DFT results

pseudomorphic Ir on bare TiN(100) by RPBE (remark: the same calculation in r2SCAN+rVV10 missed its lab check on wetting) => wetting energy per atom for monolayer 1 (relative to unstrained bulk metal, negative if wetting is favorable) 1.55 eV, formation energy per atom of monolayer 2 relative to the unstrained bulk metal 0.31 eV, formation energy per atom of monolayer 3 relative to the unstrained bulk metal 0.14 eV, change in surface energy on adding the first monolayer, relative to the bulk metal 2.79 J/m^2, monolayer binding energy per adatom, relative to atoms in vacuum, for the first ML (> 0 if bound) 4.98 eV
pseudomorphic rhodium on copper (111) by PBEsol (remark: the same calculation in r2SCAN+rVV10 missed its lab check on wetting) => wetting energy per atom for monolayer 1 (relative to unstrained bulk metal, negative if wetting is favorable) 0.40 eV, formation energy per atom of monolayer 2 relative to the unstrained bulk metal 0.29 eV, formation energy per atom of monolayer 3 relative to the unstrained bulk metal 0.27 eV, change in surface energy on adding the first monolayer, relative to the bulk metal 1.16 J/m^2, monolayer binding energy per adatom, relative to atoms in vacuum, for the first ML (> 0 if bound) 6.28 eV, energy change per atom on swapping the first monolayer with the substrate's outermost layer -0.05 eV
pseudomorphic W on clean cubic TaN(100) by r2SCAN+rVV10 (remark: this method missed its lab check on wetting; depends on the slab's thickness, as the crystal is unstable; a soft, vacancy-free slab, unlike the real crystal; the slab's layers can slide, which moves energies by 0.2 eV) => wetting energy per atom for monolayer 1 (relative to unstrained bulk metal, negative if wetting is favorable) 1.83 eV, change in surface energy on adding the first monolayer, relative to the bulk metal 3.04 J/m^2, monolayer binding energy per adatom, relative to atoms in vacuum, for the first ML (> 0 if bound) 6.52 eV
pseudomorphic Ir on Rh(100) by r2SCAN+rVV10 (remark: this method missed its lab check on wetting) => wetting energy per atom for monolayer 1 (relative to unstrained bulk metal, negative if wetting is favorable) 0.25 eV, formation energy per atom of monolayer 2 relative to the unstrained bulk metal 0.00 eV, formation energy per atom of monolayer 3 relative to the unstrained bulk metal 0.02 eV, change in surface energy on adding the first monolayer, relative to the bulk metal 0.56 J/m^2, monolayer binding energy per adatom, relative to atoms in vacuum, for the first ML (> 0 if bound) 7.33 eV, energy change per atom on swapping the first monolayer with the substrate's outermost layer -0.31 eV
pseudomorphic aluminum on gold (100) by r2SCAN+rVV10 (remark: this method missed its lab check on wetting) => wetting energy per atom for monolayer 1 (relative to unstrained bulk metal, negative if wetting is favorable) -0.23 eV, formation energy per atom of monolayer 2 relative to the unstrained bulk metal -0.18 eV, formation energy per atom of monolayer 3 relative to the unstrained bulk metal 0.07 eV, change in surface energy on adding the first monolayer, relative to the bulk metal -0.43 J/m^2, monolayer binding energy per adatom, relative to atoms in vacuum, for the first ML (> 0 if bound) 3.96 eV, energy change per atom on swapping the first monolayer with the substrate's outermost layer -0.73 eV
pseudomorphic molybdenum on palladium (111) by r2SCAN+rVV10 (remark: this method missed its lab check on wetting; the slab's magnetism may be an artefact) => wetting energy per atom for monolayer 1 (relative to unstrained bulk metal, negative if wetting is favorable) 0.61 eV, formation energy per atom of monolayer 2 relative to the unstrained bulk metal 0.27 eV, formation energy per atom of monolayer 3 relative to the unstrained bulk metal 0.37 eV, change in surface energy on adding the first monolayer, relative to the bulk metal 1.49 J/m^2, monolayer binding energy per adatom, relative to atoms in vacuum, for the first ML (> 0 if bound) 5.38 eV, energy change per atom on swapping the first monolayer with the substrate's outermost layer -0.81 eV
pseudomorphic tantalum on hafnium (0001) by RPBE (remark: the same calculation in r2SCAN+rVV10 missed its lab check on wetting; the slab's magnetism may be an artefact) => wetting energy per atom for monolayer 1 (relative to unstrained bulk metal, negative if wetting is favorable) 0.81 eV, formation energy per atom of monolayer 2 relative to the unstrained bulk metal 0.15 eV, formation energy per atom of monolayer 3 relative to the unstrained bulk metal 0.29 eV, change in surface energy on adding the first monolayer, relative to the bulk metal 1.43 J/m^2, monolayer binding energy per adatom, relative to atoms in vacuum, for the first ML (> 0 if bound) 6.67 eV, energy change per atom on swapping the first monolayer with the substrate's outermost layer -0.31 eV
pseudomorphic aluminum on hafnium (0001) by rev-vdW-DF2 (remark: the same calculation in r2SCAN+rVV10 missed its lab check on wetting) => wetting energy per atom for monolayer 1 (relative to unstrained bulk metal, negative if wetting is favorable) -0.55 eV, formation energy per atom of monolayer 2 relative to the unstrained bulk metal 0.04 eV, formation energy per atom of monolayer 3 relative to the unstrained bulk metal 0.02 eV, change in surface energy on adding the first monolayer, relative to the bulk metal -1.01 J/m^2, monolayer binding energy per adatom, relative to atoms in vacuum, for the first ML (> 0 if bound) 3.90 eV, energy change per atom on swapping the first monolayer with the substrate's outermost layer 0.31 eV
pseudomorphic iridium on niobium (100) by r2SCAN+rVV10 (remark: this method missed its lab check on wetting) => wetting energy per atom for monolayer 1 (relative to unstrained bulk metal, negative if wetting is favorable) -1.02 eV, formation energy per atom of monolayer 2 relative to the unstrained bulk metal 1.05 eV, formation energy per atom of monolayer 3 relative to the unstrained bulk metal 0.44 eV, change in surface energy on adding the first monolayer, relative to the bulk metal -1.51 J/m^2, monolayer binding energy per adatom, relative to atoms in vacuum, for the first ML (> 0 if bound) 8.60 eV, energy change per atom on swapping the first monolayer with the substrate's outermost layer 0.30 eV
pseudomorphic ruthenium on copper (111) by rev-vdW-DF2 (remark: the same calculation in r2SCAN+rVV10 missed its lab check on wetting) => wetting energy per atom for monolayer 1 (relative to unstrained bulk metal, negative if wetting is favorable) 0.93 eV, formation energy per atom of monolayer 2 relative to the unstrained bulk metal 0.17 eV, formation energy per atom of monolayer 3 relative to the unstrained bulk metal 0.26 eV, change in surface energy on adding the first monolayer, relative to the bulk metal 2.66 J/m^2, monolayer binding energy per adatom, relative to atoms in vacuum, for the first ML (> 0 if bound) 6.23 eV, energy change per atom on swapping the first monolayer with the substrate's outermost layer -0.13 eV
pseudomorphic rhodium on gold (100) by RPBE (remark: the same calculation in r2SCAN+rVV10 missed its lab check on wetting) => wetting energy per atom for monolayer 1 (relative to unstrained bulk metal, negative if wetting is favorable) 1.21 eV, formation energy per atom of monolayer 2 relative to the unstrained bulk metal -0.09 eV, formation energy per atom of monolayer 3 relative to the unstrained bulk metal 0.19 eV, change in surface energy on adding the first monolayer, relative to the bulk metal 2.20 J/m^2, monolayer binding energy per adatom, relative to atoms in vacuum, for the first ML (> 0 if bound) 3.78 eV, energy change per atom on swapping the first monolayer with the substrate's outermost layer -0.68 eV
pseudomorphic zirconium on tantalum (100) by PBEsol (remark: the same calculation in r2SCAN+rVV10 missed its lab check on wetting) => wetting energy per atom for monolayer 1 (relative to unstrained bulk metal, negative if wetting is favorable) -0.81 eV, formation energy per atom of monolayer 2 relative to the unstrained bulk metal 0.28 eV, formation energy per atom of monolayer 3 relative to the unstrained bulk metal 0.00 eV, change in surface energy on adding the first monolayer, relative to the bulk metal -1.21 J/m^2, monolayer binding energy per adatom, relative to atoms in vacuum, for the first ML (> 0 if bound) 7.60 eV, energy change per atom on swapping the first monolayer with the substrate's outermost layer 1.43 eV
pseudomorphic copper on osmium (0001) by PBEsol (remark: the same calculation in r2SCAN+rVV10 missed its lab check on wetting) => wetting energy per atom for monolayer 1 (relative to unstrained bulk metal, negative if wetting is favorable) -0.24 eV, formation energy per atom of monolayer 2 relative to the unstrained bulk metal 0.05 eV, formation energy per atom of monolayer 3 relative to the unstrained bulk metal 0.09 eV, change in surface energy on adding the first monolayer, relative to the bulk metal -0.60 J/m^2, monolayer binding energy per adatom, relative to atoms in vacuum, for the first ML (> 0 if bound) 4.32 eV, energy change per atom on swapping the first monolayer with the substrate's outermost layer 1.11 eV
pseudomorphic Os on Ir(110) by rev-vdW-DF2 (remark: the same calculation in r2SCAN+rVV10 missed its lab check on wetting) => wetting energy per atom for monolayer 1 (relative to unstrained bulk metal, negative if wetting is favorable) 0.43 eV, formation energy per atom of monolayer 2 relative to the unstrained bulk metal 0.06 eV, formation energy per atom of monolayer 3 relative to the unstrained bulk metal 0.14 eV, change in surface energy on adding the first monolayer, relative to the bulk metal 0.65 J/m^2, monolayer binding energy per adatom, relative to atoms in vacuum, for the first ML (> 0 if bound) 8.28 eV, energy change per atom on swapping the first monolayer with the substrate's outermost layer -0.39 eV
pseudomorphic osmium on silver (100) by PBEsol (remark: the same calculation in r2SCAN+rVV10 missed its lab check on wetting) => wetting energy per atom for monolayer 1 (relative to unstrained bulk metal, negative if wetting is favorable) 3.07 eV, formation energy per atom of monolayer 2 relative to the unstrained bulk metal -0.77 eV, formation energy per atom of monolayer 3 relative to the unstrained bulk metal 0.98 eV, change in surface energy on adding the first monolayer, relative to the bulk metal 5.99 J/m^2, monolayer binding energy per adatom, relative to atoms in vacuum, for the first ML (> 0 if bound) 6.39 eV, energy change per atom on swapping the first monolayer with the substrate's outermost layer -0.85 eV
pseudomorphic nickel on gold (110) by RPBE (remark: the same calculation in r2SCAN+rVV10 missed its lab check on wetting; includes a change of the substrate itself; a form with a torn or sheared substrate is lower) => wetting energy per atom for monolayer 1 (relative to unstrained bulk metal, negative if wetting is favorable) 0.73 eV, change in surface energy on adding the first monolayer, relative to the bulk metal 0.94 J/m^2, monolayer binding energy per adatom, relative to atoms in vacuum, for the first ML (> 0 if bound) 3.40 eV, energy change per atom on swapping the first monolayer with the substrate's outermost layer -0.15 eV
pseudomorphic palladium on vanadium (110) by RPBE (remark: the same calculation in r2SCAN+rVV10 missed its lab check on wetting; this method wrongly makes the bulk metal magnetic) => wetting energy per atom for monolayer 1 (relative to unstrained bulk metal, negative if wetting is favorable) -0.91 eV, formation energy per atom of monolayer 2 relative to the unstrained bulk metal 0.17 eV, formation energy per atom of monolayer 3 relative to the unstrained bulk metal 0.16 eV, change in surface energy on adding the first monolayer, relative to the bulk metal -2.25 J/m^2
pseudomorphic vanadium on nickel (100) by RPBE (remark: the same calculation in r2SCAN+rVV10 missed its lab check on wetting) => wetting energy per atom for monolayer 1 (relative to unstrained bulk metal, negative if wetting is favorable) 0.17 eV, formation energy per atom of monolayer 2 relative to the unstrained bulk metal -0.20 eV, formation energy per atom of monolayer 3 relative to the unstrained bulk metal 0.16 eV, change in surface energy on adding the first monolayer, relative to the bulk metal 0.43 J/m^2, monolayer binding energy per adatom, relative to atoms in vacuum, for the first ML (> 0 if bound) 4.66 eV, energy change per atom on swapping the first monolayer with the substrate's outermost layer -0.65 eV
Hf grown pseudomorphically on the clean ZrN(100) surface by PBEsol (remark: the same calculation in r2SCAN+rVV10 missed its lab check on wetting) => wetting energy per atom for monolayer 1 (relative to unstrained bulk metal, negative if wetting is favorable) 0.27 eV, formation energy per atom of monolayer 2 relative to the unstrained bulk metal -0.20 eV, formation energy per atom of monolayer 3 relative to the unstrained bulk metal 0.10 eV, change in surface energy on adding the first monolayer, relative to the bulk metal 0.41 J/m^2, monolayer binding energy per adatom, relative to atoms in vacuum, for the first ML (> 0 if bound) 6.79 eV
pseudomorphic cobalt on iridium (100) by RPBE (remark: the same calculation in r2SCAN+rVV10 missed its lab check on wetting) => wetting energy per atom for monolayer 1 (relative to unstrained bulk metal, negative if wetting is favorable) -0.10 eV, formation energy per atom of monolayer 2 relative to the unstrained bulk metal 0.06 eV, formation energy per atom of monolayer 3 relative to the unstrained bulk metal 0.04 eV, change in surface energy on adding the first monolayer, relative to the bulk metal -0.21 J/m^2, monolayer binding energy per adatom, relative to atoms in vacuum, for the first ML (> 0 if bound) 4.45 eV, energy change per atom on swapping the first monolayer with the substrate's outermost layer 0.22 eV
pseudomorphic silver on tungsten (100) by RPBE (remark: the same calculation in r2SCAN+rVV10 missed its lab check on wetting) => wetting energy per atom for monolayer 1 (relative to unstrained bulk metal, negative if wetting is favorable) -0.61 eV, formation energy per atom of monolayer 2 relative to the unstrained bulk metal -0.06 eV, formation energy per atom of monolayer 3 relative to the unstrained bulk metal 0.02 eV, change in surface energy on adding the first monolayer, relative to the bulk metal -0.96 J/m^2, monolayer binding energy per adatom, relative to atoms in vacuum, for the first ML (> 0 if bound) 2.63 eV, energy change per atom on swapping the first monolayer with the substrate's outermost layer 3.34 eV
V grown pseudomorphically on the clean MgO(100) surface by PBEsol (remark: the same calculation in r2SCAN+rVV10 missed its lab check on wetting) => wetting energy per atom for monolayer 1 (relative to unstrained bulk metal, negative if wetting is favorable) 2.50 eV, change in surface energy on adding the first monolayer, relative to the bulk metal 4.55 J/m^2
pseudomorphic tantalum on magnesium (0001) by rev-vdW-DF2 (remark: the same calculation in r2SCAN+rVV10 missed its lab check on wetting) => wetting energy per atom for monolayer 1 (relative to unstrained bulk metal, negative if wetting is favorable) 2.05 eV, formation energy per atom of monolayer 2 relative to the unstrained bulk metal -0.21 eV, formation energy per atom of monolayer 3 relative to the unstrained bulk metal 0.32 eV, change in surface energy on adding the first monolayer, relative to the bulk metal 3.73 J/m^2, monolayer binding energy per adatom, relative to atoms in vacuum, for the first ML (> 0 if bound) 6.21 eV, energy change per atom on swapping the first monolayer with the substrate's outermost layer -0.86 eV
W grown pseudomorphically on the clean TaC(100) surface by rev-vdW-DF2 (remark: the same calculation in r2SCAN+rVV10 missed its lab check on wetting) => wetting energy per atom for monolayer 1 (relative to unstrained bulk metal, negative if wetting is favorable) 1.76 eV, formation energy per atom of monolayer 2 relative to the unstrained bulk metal -0.40 eV, formation energy per atom of monolayer 3 relative to the unstrained bulk metal 0.30 eV, change in surface energy on adding the first monolayer, relative to the bulk metal 2.84 J/m^2, monolayer binding energy per adatom, relative to atoms in vacuum, for the first ML (> 0 if bound) 6.97 eV
Ta grown pseudomorphically on the clean MgO(100) surface by r2SCAN+rVV10 (remark: this method missed its lab check on wetting) => wetting energy per atom for monolayer 1 (relative to unstrained bulk metal, negative if wetting is favorable) 2.52 eV, formation energy per atom of monolayer 2 relative to the unstrained bulk metal -0.08 eV, formation energy per atom of monolayer 3 relative to the unstrained bulk metal 0.22 eV, change in surface energy on adding the first monolayer, relative to the bulk metal 4.58 J/m^2, monolayer binding energy per adatom, relative to atoms in vacuum, for the first ML (> 0 if bound) 5.79 eV
pseudomorphic Ti on a WSe2 monolayer by rev-vdW-DF2 (remark: the same calculation in r2SCAN+rVV10 missed its lab check on wetting) => wetting energy per atom for monolayer 1 (relative to unstrained bulk metal, negative if wetting is favorable) 1.60 eV, formation energy per atom of monolayer 2 relative to the unstrained bulk metal -0.06 eV, formation energy per atom of monolayer 3 relative to the unstrained bulk metal 0.33 eV, change in surface energy on adding the first monolayer, relative to the bulk metal 2.72 J/m^2, monolayer binding energy per adatom, relative to atoms in vacuum, for the first ML (> 0 if bound) 3.78 eV
pseudomorphic Ni on clean cubic TaN(100) by PBEsol (remark: the same calculation in r2SCAN+rVV10 missed its lab check on wetting; depends on the slab's thickness, as the crystal is unstable; a soft, vacancy-free slab, unlike the real crystal; the slab's layers can slide, which moves energies by 0.2 eV) => wetting energy per atom for monolayer 1 (relative to unstrained bulk metal, negative if wetting is favorable) 0.75 eV, change in surface energy on adding the first monolayer, relative to the bulk metal 1.24 J/m^2, monolayer binding energy per adatom, relative to atoms in vacuum, for the first ML (> 0 if bound) 4.71 eV
pseudomorphic Mg on clean cubic TaN(100) by PBEsol (remark: the same calculation in r2SCAN+rVV10 missed its lab check on wetting; depends on the slab's thickness, as the crystal is unstable; a soft, vacancy-free slab, unlike the real crystal; the slab's layers can slide, which moves energies by 0.2 eV) => wetting energy per atom for monolayer 1 (relative to unstrained bulk metal, negative if wetting is favorable) -0.21 eV, formation energy per atom of monolayer 2 relative to the unstrained bulk metal 0.02 eV, change in surface energy on adding the first monolayer, relative to the bulk metal -0.35 J/m^2, monolayer binding energy per adatom, relative to atoms in vacuum, for the first ML (> 0 if bound) 1.93 eV
pseudomorphic Hf on monolayer MoS2 by r2SCAN+rVV10 (remark: this method missed its lab check on wetting) => wetting energy per atom for monolayer 1 (relative to unstrained bulk metal, negative if wetting is favorable) 0.94 eV, formation energy per atom of monolayer 2 relative to the unstrained bulk metal -0.18 eV, formation energy per atom of monolayer 3 relative to the unstrained bulk metal 0.07 eV, change in surface energy on adding the first monolayer, relative to the bulk metal 1.73 J/m^2, monolayer binding energy per adatom, relative to atoms in vacuum, for the first ML (> 0 if bound) 5.74 eV
pseudomorphic Pd on Fe(100) by PBEsol (remark: the same calculation in r2SCAN+rVV10 missed its lab check on wetting) => wetting energy per atom for monolayer 1 (relative to unstrained bulk metal, negative if wetting is favorable) -0.66 eV, formation energy per atom of monolayer 2 relative to the unstrained bulk metal 0.05 eV, formation energy per atom of monolayer 3 relative to the unstrained bulk metal 0.03 eV, change in surface energy on adding the first monolayer, relative to the bulk metal -1.35 J/m^2, monolayer binding energy per adatom, relative to atoms in vacuum, for the first ML (> 0 if bound) 5.10 eV, energy change per atom on swapping the first monolayer with the substrate's outermost layer 0.78 eV
pseudomorphic Zr on a WS2 monolayer by rev-vdW-DF2 (remark: the same calculation in r2SCAN+rVV10 missed its lab check on wetting) => wetting energy per atom for monolayer 1 (relative to unstrained bulk metal, negative if wetting is favorable) 1.03 eV, formation energy per atom of monolayer 2 relative to the unstrained bulk metal -0.23 eV, formation energy per atom of monolayer 3 relative to the unstrained bulk metal 0.01 eV, change in surface energy on adding the first monolayer, relative to the bulk metal 1.89 J/m^2, monolayer binding energy per adatom, relative to atoms in vacuum, for the first ML (> 0 if bound) 5.32 eV
pseudomorphic zirconium on hafnium (0001) by rev-vdW-DF2 (remark: the same calculation in r2SCAN+rVV10 missed its lab check on wetting) => wetting energy per atom for monolayer 1 (relative to unstrained bulk metal, negative if wetting is favorable) -0.07 eV, formation energy per atom of monolayer 2 relative to the unstrained bulk metal 0.02 eV, formation energy per atom of monolayer 3 relative to the unstrained bulk metal -0.01 eV, change in surface energy on adding the first monolayer, relative to the bulk metal -0.13 J/m^2, monolayer binding energy per adatom, relative to atoms in vacuum, for the first ML (> 0 if bound) 6.42 eV, energy change per atom on swapping the first monolayer with the substrate's outermost layer 0.10 eV